| formula | symmetry | case | method | result |
|---|---|---|---|---|
| Na2HgBr4 | Cmmm | neutral Hg interstitial, 28-atom cell, from the pure elements | r2SCAN+D3(BJ)-ATM | energy of formation 0.67 eV |
| BiGdS3 | Cm | - | MACE-MPA-0 (machine-learned potential) | E_f -1.13 eV per atom |